First-principles data

LaAsTe3 (P21/m) / AM05 (remark: doubtful: it includes the strain energy of another functional's geometry) / E_f: -0.73 eV atom⁻¹
InCaAs (P63/mmc) / MACE-MPA-0 (machine-learned potential) / E_f: -0.45 eV atom⁻¹
ordered CuAl0.5Ga0.5S2 (P-3m1) / SevenNet-0 (machine-learned potential) / E_f: -0.53 eV atom⁻¹
CsCl-type RhFe / DFT (PBE) / E_f: -0.03 eV atom⁻¹
rock-salt GeSe (Fm-3m) / r2SCAN meta-GGA / E_f: -0.14 eV atom⁻¹; vs measured: GeSe (Pnma): formation enthalpy -50.3 kJ/mol (298.15 K)
Cd6S5Se (P3m1) / MACE-MPA-0 (machine-learned potential) / E_f: -0.64 eV atom⁻¹
Sn2Ge4Se3Te3 (Cm) / LAK (remark: doubtful: it includes the strain energy of another functional's geometry) / E_f: -0.01 eV atom⁻¹
HgCuO2 (P3m1) / RPBE / E_f: -0.05 eV atom⁻¹
GaAl2N2As (Imm2) / r2SCAN meta-GGA / E_f: -0.82 eV atom⁻¹
InGaO3 (R32) / DFT (PBE) (remark: doubtful: it includes the strain energy of another functional's geometry) / E_f: -1.63 eV atom⁻¹
Al4Cu3Ag3La2 (Amm2) / vdW-DF-C09 / E_f: -0.33 eV atom⁻¹
ordered Sn0.25Si0.75O2 (P-4) / MACE-MPA-0 (machine-learned potential) / E_f: -2.58 eV atom⁻¹
Sn4Ga3Eu3 (I-43d) / PBE+U / E_f: -0.47 eV atom⁻¹
ordered Sc0.25Ga0.5Al0.25N (P-42m) / DFT (PBEsol) / E_f: -1.06 eV atom⁻¹
ZnCuH4 (Cmmm) / DFT (PBE) / E_f: 0.31 eV atom⁻¹
PTaC2 (P3m1) / PBE+D3(BJ) / E_f: 0.41 eV atom⁻¹